r2SCAN + spin-orbit coupling run on D024 Pt3Zr in P6_3/mmc, free holes (remark: The undoped crystal's own electrons and holes change the coefficient by 10 μV/K or more up to 10²⁰ per cm³ at 300 K, up to 10²¹ at 600 K and up to 10²¹ at 900 K, and the second set's often at heavier doping and lower temperature too. Those values, of which some even have their sign reversed, hang on the overlap, and on giving electrons and holes the same relaxation time) finished: Seebeck coefficient α for a doping density of 1e+18/cm³ at 600 K = -5 uV/K, Seebeck coefficient α for a doping density of 1e+19/cm³ at 600 K = -5 uV/K
DFT (r2SCAN) run on InPtMg2 in P4/mmm finished: main component V_zz of the EFG tensor at Pt = 9.11 ×10²¹ V/m², electric field gradient asymmetry η at the platinum nucleus = 0.00
r2SCAN + spin-orbit coupling run on CaAu2F12 in C2, electrons (remark: The electrons are so heavy that they may hop rather than move in bands, which the calculation assumes) finished: peak τ-scaled power factor σS²/τ at 300 K = 9.5 ×10¹⁰ W/(m K² s), peak τ-scaled power factor σS²/τ at 600 K = 9.2 ×10¹⁰ W/(m K² s), peak τ-scaled power factor σS²/τ at 900 K = 7.6 ×10¹⁰ W/(m K² s)
HSE06 + spin-orbit coupling run on junction between In0.3125Al0.4375Ga0.25N and GaN on GaN(10−10) finished: CBO (second layer relative to the first layer) = 0.405 eV
r2SCAN with HSE06 band edges run on BaZnCO3F2 in P6_3/m, point defect Li_Zn, in the growth limit that most favours this defect (remark: further charges may be stable) finished: formation energy ΔE_f with the Fermi level at the center of the bandgap = -0.52 eV
r2SCAN+U run on MoO5S in P-1, temp. 300 K finished: κ_L = 6.5 W/(m K), isotopically pure lattice thermal conductivity = 6.5 W/(m K), lattice thermal conductivity at a crystallite size of 100 nm = 4.1 W/(m K), phonon thermal diffusivity = 3.0 mm²/s, heat-capacity-weighted mean anharmonic linewidth relative to frequency (%) = 2.7
r2SCAN + spin-orbit coupling run on Al4Cr2Zr in I4/mmm finished: magnetocrystalline anisotropy energy per unit volume = -0.30 MJ/m³, magnetocrystalline anisotropy energy = -0.11 meV per magnetic atom
DFT (r2SCAN) run on GaPd3Ca2Ge4 in P-4m2 finished: G = 17.2 GPa, Young's modulus E = 48.5 GPa, universal anisotropy factor A_U = 1.1
DFT (r2SCAN) run on Al4AuLaGe2 in R-3m finished: main component V_zz of the EFG tensor at Au = 5.86 ×10²¹ V/m², electric field gradient asymmetry η at the gold nucleus = 0.00
DFT (r2SCAN) run on PtIrNi in P4/nmm finished: magnitude of e²qQ/h at the Ir site = 56.5 MHz, highest nuclear quadrupole resonance frequency of iridium = 28.3 MHz, main component V_zz of the EFG tensor at Pt = 3.55 ×10²¹ V/m², electric field gradient asymmetry η at the platinum nucleus = 0.00
DFT (r2SCAN) run on Bi2MnFeO6 in P1 finished: Curie–Weiss temperature = -360 K
r2SCAN+rVV10 with HSE06 band edges run on CaMg2Sb2(0001) (P-3m1) grown on Pb2ZrTiO6(110) (I4mm) [perovskite (100)] (remark: this method missed its lab check) finished: CBO (film relative to the substrate) = 0.97 eV
DFT (r2SCAN) run on Al4AuIrSr2 in Amm2 finished: magnitude of e²qQ/h at the Au site = 209 MHz, highest nuclear quadrupole resonance frequency of gold = 109 MHz
r2SCAN with HSE06 band edges run on Ag2CO3 in P21/m, F on O's site, site 4f at 0.29 0.63 0.41, in equilibrium with the phases into which the crystal would decompose (remark: further charges may be stable) finished: E_f(q = +1, E_F = E_VBM) = 0.64 eV
DFT (r2SCAN) run on AlFe3C in R-3m (remark: The state that began with all its spins parallel lies 82 meV per spin above this order in r2SCAN, which is far less than in the model. So its spins don't follow the model, and none of these values can be relied on) finished: Curie–Weiss temperature = 22 K
DFT (r2SCAN) run on MoP in P-6m2, dilute F solute on P's site (remark: with a chemical potential of -1.42 eV for the replaced atom) finished: solution energy relative to the elemental solute = -0.45 eV
r2SCAN+rVV10 run on Cu3TaSe4(110) (P-43m)/BP(110) (F-43m) finished: interfacial work of separation = 0.77 J m⁻², interfacial dipole = 0.78 eV
HSE06 + spin-orbit coupling run on GaSr3P3 in Cmce finished: intrinsic thermopower at 600 K = -332 uV/K
DFT (r2SCAN) run on AuRuLa2 in P2/m finished: main component V_zz of the EFG tensor at Au = 3.44 ×10²¹ V/m², electric field gradient asymmetry η at the gold nucleus = 0.79, magnitude of e²qQ/h at the Au site = 45.5 MHz, highest nuclear quadrupole resonance frequency of gold = 25.0 MHz
r2SCAN+rVV10 run on AuAgSb4 in P2_1/c finished: electric field gradient asymmetry η at the silver nucleus = 0.48, main component V_zz of the EFG tensor at Au = -1.77 ×10²¹ V/m², electric field gradient asymmetry η at the gold nucleus = 0.56, magnitude of e²qQ/h at the Au site = 23.3 MHz, highest nuclear quadrupole resonance frequency of gold = 12.3 MHz
DFT (r2SCAN) run on PtIrNbTi in Pmmm, 193Ir nuclear gamma resonance (NGR) spectrum finished: quadrupolar splitting for Ir = 0.29 mm/s, main component V_zz of the EFG tensor at Ir = 1.83 ×10²¹ V/m², electric field gradient asymmetry η at the iridium nucleus = 0.32
HSE06 + spin-orbit coupling run on barium oxychloride in P6_3mc, electrons as charge carriers finished: peak τ-scaled power factor σS²/τ at 300 K = 4.9 ×10¹⁰ W/(m K² s)
DFT (r2SCAN) run on Pt8PdCo2 in C2/m finished: electric field gradient asymmetry η at the palladium nucleus = 0.08
r2SCAN with HSE06 band edges run on HfBa2O4 in I4/mmm, point defect Ba_Hf (remark: further charges may be stable) finished: classical CC-diagram barrier to nonradiative electron trapping by a defect of charge -1 = 0.53 eV